Computed values

When LuBiO$_{3}$ (Pnma, orthorhombic) is calculated with r2SCAN+D3(BJ), the volume is 14 Å3/atom.
We ran hybrid DFT (HSE06) on S substituting for C (next to 4 Si) in GeSi5C2 (P3m1) (1 in 8) (remark: doubtful: it includes the strain energy of another functional's geometry) and found that its ΔE$_{sub}$ is -0.8 eV.
When CsKIn2F6 (R3) is calculated with DFT (r2SCAN), the hole conductivity effective mass (directional harmonic mean) is 1.852 m₀, the shear modulus (VRH average) is 8.73 GPa, the Young's modulus (Voigt–Reuss–Hill average) is 24.19 GPa, the energy of mixing ΔE$_{mix}$ (reference states: KInF$_{3}$ and CsInF$_{3}$, both in space group R$\bar{3}$) is 10.10 meV atom⁻¹, the Voigt-Reuss-Hill Poisson ratio ν$_{VRH}$ is 0.385 and the longitudinal wave velocity of the polycrystalline aggregate is 3.278 km/s.
We ran PET-OMAD-S (machine-learned potential) on Ba$_{4}$PI$_{5}$ (C2/m, monoclinic) (remark: without LO-TO splitting) and found that its highest-frequency Γ mode without LO–TO splitting is 192 cm-1.
We ran DFT (PBEsol) on a (10$\bar{1}$1) surface slab of Pt$_{2}$Sn$_{5}$ (about 8 Å thick, with Ga for the outermost Sn) and found that its average nearest-neighbor distance is 2.717 Å, its vertical height h between the lowest and highest atoms is 5.899 Å and its d$_{NN}$ between a substituted site and the rest of the film is 2.618 Å.
We ran DFT (r2SCAN) on La$_{3}$Ga$_{6}$Si$_{5}$Ge (R3, rhombohedral) and found that its DOS within ~0.4 eV of E$_{F}$ is 0.330 states/eV per atom and its energy of mixing ΔE$_{mix}$ (reference states: LaGa$_{2}$Ge$_{2}$ and LaGa$_{2}$Si$_{2}$, both in space group P$\bar{3}$m1) is -0.302 meV atom⁻¹.
We ran hybrid DFT (HSE06) on LiBaP(11$\bar{2}$0) surface (P6$_{3}$/mmc, hexagonal) (6.7 Å film) and found that its valence band maximum below the vacuum level is 3.3 eV.
When ErAgW$_{2}$O$_{8}$ (C2/m, monoclinic) is calculated with MS1, the max. atomic spin moment m$_{s}$ is 2.905 Bohr magnetons.
When Mg2GeO4 (Cmc21) is calculated with WC (remark: doubtful: it includes the strain energy of another functional's geometry), the ΔE$_{f}$ is -2.3 eV per atom.
When Pt$_{2}$Ni$_{5}$Ga$_{2}$(100) surface (C2/m, monoclinic) (10.5 Å film) is calculated with DFT (PBEsol), the WF is 4.6 eV.
When a neutral Al-on-Sc antisite defect (AlSc) (site 2 of 2) in ScAl$_{2}$N$_{3}$ (Cm, monoclinic) (36-atom cell) is calculated with DFT (r2SCAN), the mean outward relaxation of the nearest neighbours around the defect is -0.155 Å and the maximum displacement of a host atom from its unrelaxed position is 0.214 Å.
We ran r2SCAN+D3(BJ) on an atomically thin sheet of Ga$_{2}$TeS (P6$_{3}$mc, hexagonal) (2 layers) and found that its calculated min. direct gap is 0.831 eV.
We ran hybrid DFT (HSE06) on a neutral Ga vacancy (VGa) (site 2 of 3) in Ga$_{3}$AlNAs$_{3}$ (Pm, monoclinic) (32-atom cell, from the pure elements) (remark: doubtful: it includes the strain energy of another functional's geometry) and found that its formation enthalpy is 3.0 eV.
When Zr$_{3}$GeO(100) surface (Cmcm, orthorhombic) (5.3 Å film) is calculated with DFT (PBEsol), the WF is 3.4 eV.
When the (11-20) surface of HfNbCS (P-6m2) (5.0 Å film) is calculated with hybrid DFT (HSE06), the DOS within ~0.2 eV of E$_{F}$ is 0.317 states/eV per atom.
We ran BEEF-vdW on a neutral As interstitial in In6PAs2Sb3 (Cm) (24-atom cell) (remark: doubtful: the moment doesn't fit the electron count, so bands are partly filled on this k-mesh) and found that its cell spin magnetic moment is 0.762 Bohr magnetons and its max. atomic spin moment m$_{s}$ is 0.203 Bohr magnetons.